reduced-density amorphous InGaZnO4 (ρ = 5.24 g cm⁻³), Zn atom (neighbours O at 1.88, 1.92, 2.07 and 2.18 Å; H at 1.74 Å; nearest metal Zn at 2.72 Å; 1.74 Å from the defect) at an O vacancy holding two H (charge +1; as two H on metals; the missing O was bonded to 2 In and 2 Zn; nearest metals In at 2.0 Å, In at 2.2 Å, Zn at 2.2 Å, Zn at 2.3 Å and Ga at 3.4 Å) | LAK on r2SCAN geometries (remark: a learned potential made the glass; the isotropic part lacks core polarization; this form is never the stable one in HSE06) | ⁶⁷Zn isotropic hf coupling -52.2 MHz | ⁶⁷Zn hyperfine principal value (smallest in magnitude) -38.2 MHz | principal ⁶⁷Zn HFCC (middle in magnitude) -46.2 MHz | largest-magnitude principal component of the zinc-67 hyperfine interaction -72.2 MHz